Calculated properties

HSE06-D3(BJ) on r2SCAN+rVV10 geometries predicts that single N2 molecule + free-standing graphene with a 6-atom, single-hexagon pore (remark: r2SCAN+rVV10 missed its lab check on the few such cases measured; a lower path may be missing; the gas bonds to the opening on its way, and may stay there; the molecule can also react with the sheet; partly strain, at r2SCAN+rVV10's lattice constant) has a ΔETS for permeation (vs. free gas) of 0.49 eV and an energy barrier Eb for crossing the membrane from the physisorption well of 0.62 eV.